glassy InGaZnO$_{4}$, Zn atom (bonded to 5 O; 3.62 Å from the defect) at interstitial H (charge +1; as a hydroxyl; nearest metals Ga at 2.4 Å, Ga at 2.5 Å, In at 2.5 Å, In at 2.6 Å and Zn at 3.3 Å) by LAK on r2SCAN geometries (remark: such values missed their lab check; a learned potential made the glass) -> ⁶⁷Zn quadrupole coupling C_Q (eQV_zz/h) -18.7 MHz